Simulation summary

As measured, NbCrSi (P-62m) has a density of 6.6 g/cm³ (Fe2P type, direct density measurement). Within GGA-PBEsol, NbCrSi (#189) is found to have a ρ of 7.00 g/cm3, a formation energy ΔE_cp relative to the most competing phases of 31 meV/atom and a DOS at the Fermi level of 0.55 per eV per atom. Within r²SCAN+D4, Pt5Ag7 (P-3m1) is found to have a ρ of 14.98 g/cm3, a formation energy ΔE_cp relative to the most competing phases of 2 meV/atom and a DOS at the Fermi level of 0.37 per eV per atom. Within r²SCAN+rVV10, Ag2HgSe2 (P21/c) is found to have a ρ of 8.49 g/cm3, a formation energy ΔE_cp relative to the most competing phases of 10 meV/atom and a cohesive energy E_c of 2.66 eV per atom. Co₃S₈ (#148) was studied in r²SCAN, where its ρ equals 4.36 g/cm3, its formation energy ΔE_cp relative to the most competing phases equals 14 meV/atom, its cohesive energy E_c equals 3.80 eV per atom and its DOS at the Fermi level equals 0.18 per eV per atom. Within r²SCAN, ordered Mg₀.₅Zn₀.₅Te₀.₅Se₀.₅ (#160) is found to have a ρ of 4.45 g/cm3, a formation energy ΔE_cp relative to the most competing phases of 27 meV/atom and a cohesive energy E_c of 2.99 eV per atom. Within r²SCAN, Y₃CoO₆ (#36) is found to have a ρ of 5.29 g/cm3, a formation energy ΔE_cp relative to the most competing phases of 46 meV/atom and a cohesive energy E_c of 6.61 eV per atom. ordered Mg₀.₁₂₅Cd₀.₈₇₅O (#156) was studied in HSE, where its ρ equals 6.22 g/cm3 and its formation energy ΔE_cp relative to the most competing phases equals 33 meV/atom. Cu₂CdSiTeS₃ (#31) was studied in r²SCAN, where its ρ equals 4.82 g/cm3, its formation energy ΔE_cp relative to the most competing phases equals 47 meV/atom and its cohesive energy E_c equals 3.59 eV per atom. MgAg₆Sn (#123) was studied in r²SCAN, where its ρ equals 9.06 g/cm3, its formation energy ΔE_cp relative to the most competing phases equals 27 meV/atom, its cohesive energy E_c equals 2.81 eV per atom and its DOS at the Fermi level equals 0.30 per eV per atom. Within r²SCAN+U, AlV₃O₆ (#5) is found to have a ρ of 4.31 g/cm3 and a formation energy ΔE_cp relative to the most competing phases of 76 meV/atom. Sc₄ZrN₅ (#71) was studied in r²SCAN, where its ρ equals 4.93 g/cm3, its formation energy ΔE_cp relative to the most competing phases equals 4 meV/atom, its cohesive energy E_c equals 6.74 eV per atom and its DOS at the Fermi level equals 0.14 per eV per atom. Within r²SCAN, SrPd₂Al₅ (#99) is found to have a ρ of 4.66 g/cm3, a formation energy ΔE_cp relative to the most competing phases of 71 meV/atom, a cohesive energy E_c of 4.08 eV per atom and a DOS at the Fermi level of 0.42 per eV per atom. Within r²SCAN+rVV10, GeNbTe6 (Pm) is found to have a ρ of 6.77 g/cm3, a formation energy ΔE_cp relative to the most competing phases of 119 meV/atom, a cohesive energy E_c of 3.37 eV per atom and a DOS at the Fermi level of 0.33 per eV per atom. Within r²SCAN+D4, WTeS (#164) is found to have a ρ of 8.72 g/cm3 and a formation energy ΔE_cp relative to the most competing phases of 100 meV/atom. Within r²SCAN, Sc₃Bi₂Se (#70) is found to have a ρ of 7.05 g/cm3, a formation energy ΔE_cp relative to the most competing phases of 47 meV/atom, a cohesive energy E_c of 4.32 eV per atom and a DOS at the Fermi level of 0.44 per eV per atom. Within r²SCAN, Sc₂GeSe (#63) is found to have a ρ of 5.08 g/cm3, a formation energy ΔE_cp relative to the most competing phases of 39 meV/atom, a cohesive energy E_c of 5.00 eV per atom and a DOS at the Fermi level of 0.40 per eV per atom.